Simulation summary

We ran PBEsol+DMFT on the (100) facet of TiFe<sub>2</sub>Al<sub>5</sub> (I4/mmm) (film thickness 3.9 Å) and found that its largest long-lived d-shell local moment in the paramagnetic state is 2.040 μ_B and its maximum equal-time d-shell moment is 2.416 μ_B.
When Sn-site Si (next to 3 Ge and 1 Sn) in Sn<sub>2</sub>Ge<sub>3</sub> (Cm) (sublattice concentration 1/12) is calculated with GGA-PBEsol, the electronic DOS in a window of about ±0.4 eV centered on the Fermi energy is 0.105 states/eV per atom.
We ran r²SCAN+D3(BJ) on In-site Sr (3-fold site) in In<sub>3</sub>Se<sub>4</sub> (R-3m) (sublattice concentration 1/12) (remark: doubtful) and found that its ΔE<sub>sub</sub> is -2.5 eV.
We ran HSE06 on Rh<sub>4</sub>NiSi<sub>2</sub> (R-3m) (remark: doubtful: a missing or small moment may come from starting with too little spin, or none) and found that its electronic DOS in a window of about ±0.2 eV centered on the Fermi energy is 0.514 states/eV per atom.
We ran HSE06 on the (001) surface of K2MgH4 (I4/mmm) (13.4 Å film) and found that its film thickness (nucleus to nucleus) is 10.81 Å and its shortest interatomic distance d<sub>min</sub> is 1.994 Å.
When V<sub>4</sub>Ni<sub>2</sub>P<sub>3</sub> (Amm2) is calculated with HSE06, the calculated band gap is 0.0 eV.
We ran HSE06 on a neutral Ge-site vacancy (site 2 of 9) in SnGe<sub>9</sub>Si<sub>6</sub> (R3m) (48-atom cell, chemical potentials of the pure elements) (remark: doubtful: it includes the strain energy of another functional's geometry) and found that its energy of formation is 3.5 eV.
We ran r²SCAN on NaSr<sub>2</sub>TlCl<sub>6</sub> (R3) and found that its cell length a is 7.474 Å and its length of lattice vector c is 19.62 Å.